Computed values

GaAl2P3 (I-4m2) / PET-MAD-S 1.6 (machine-learned potential) / C44 62.45 GPa / Poisson's ratio (Hill) 0.249 / theoretical Vickers hardness (Hv, empirical model) 7.235 GPa / longitudinal sound speed in the polycrystalline material 6.991 km s⁻¹ / speed of sound (shear waves, polycrystal) 4.041 km s⁻¹ / Debye temperature ΘD from the average sound velocity 488.5 K
monoclinic GeSi₃C₃Sn (Cm), under uniaxial strain of +1% in the [100] direction / GGA-PBEsol / energy relative to the unstrained structure 1.073 meV atom⁻¹ / uniaxial stress (tension positive) 2.579 GPa